LiSbO2 [P4mm] was studied in r2SCAN (remark: doubtful: it includes the strain energy of another functional's geometry), where its ΔHf equals -1.6 eV atom⁻¹.
HfZrNbN3 [P2_1/m] was studied in PET-OMat-S (machine-learned potential), where its ΔHf equals -1.6 eV atom⁻¹.
Within r2SCAN, SnSiO4 [P-3m1] is found to have a ΔHf of -2.0 eV atom⁻¹.
Within r2SCAN, PtNiTe2 [P-3m1] (remark: doubtful: it includes the strain energy of another functional's geometry) is found to have a ΔHf of -0.2 eV atom⁻¹.
Within PET-OMat-S (machine-learned potential), Mn3AlC [Pm-3m] is found to have a ΔHf of -0.3 eV atom⁻¹.
Hf2GeSiO8 [C2/m] was studied in LAK, where its ΔHf equals -3.0 eV atom⁻¹.
15R-carborundum was studied in SevenNet-0+D3(BJ) (machine-learned potential), where its ΔHf equals -0.3 eV atom⁻¹. As measured, SiC (R3m) has a formation enthalpy of -65.6 kJ/mol (15R, 298 K).
Pb2ZrRuO6 [C2/m] was studied in MS2 (remark: doubtful: it includes the strain energy of another functional's geometry), where its ΔHf equals -1.9 eV atom⁻¹.